| crystal | symmetry | case | method | magnetic moment [μB per atom] |
|---|---|---|---|---|
| Mn<sub>4</sub>Al<sub>3</sub>GaGe<sub>4</sub> | I4mm | - | r2SCAN meta-GGA | 0.79 |
| CoAl<sub>5</sub>(10-10) surface | P-3m1 | 9.7 Å thin film | r2SCAN meta-GGA | 0.19 |